ordered In$_{0.5}$Ga$_{0.5}$P$_{0.5}$As$_{0.5}$ (space group R3m) by DFT-PBE -> average volume per atom 25.1 Å³ per atom
ordered Cd$_{0.6}$Zn$_{0.4}$S$_{0.6}$Te$_{0.1}$Se$_{0.3}$ (space group P1) by DFT-PBEsol -> average volume per atom 24.2 Å³ per atom